Simulation summary

Hf2 Te6 Ti1 [No. 12] / r2SCAN+D3(BJ) / density of states within about 0.2 eV of the Fermi level 0.266 states/eV per atom
Sn2SiGeTe6 [P31m] / r2SCAN+rVV10 / density 5.775 g/cm³ / mean distance to the nearest neighbour 2.619 Å / lattice constant a 7.138 Å / lattice constant c 7.192 Å / mean distance from Si to its 4 nearest neighbours 2.477 Å / mean distance from Ge to its 4 nearest neighbours 2.536 Å
Al2 In3 N1 P4 [No. 8], neutral missing In atom (next to 4 P), 30-atom supercell, referenced to the pure elements / DFT-PBEsol / defect formation energy 3.7 eV
L10 VRh(101) surface, thickness t = 10.8 Å / DFT-HSE06 (remark: doubtful: the cells may differ in a second way, such as a distortion that only some of them made, so their differences needn't come from the stated change) / work function 4.6 eV
Al2 Au4 Ca1 Sr1 [No. 12] / mBEEF (remark: doubtful: it includes the strain energy of another functional's geometry) / energy of formation -0.8 eV/atom
Ge2 Hf2 Ru3 Si1 Zr1 [No. 38] / DFT-HSE06 / volume 16 Å³/atom
Cu1 Si4 Zr2(001) surface [No. 63], thickness t = 3.7 Å / DFT-HSE06 (remark: doubtful: it includes the strain energy of another functional's geometry) / surface energy 1.6 J/m2
Al1 Ru4 Ti3, (100)-oriented film, around 9 Å thick, {110} surface in the parent cubic setting, substitutional Ag on the outermost Al sites / DFT-HSE06 / calculated band gap 0.0 eV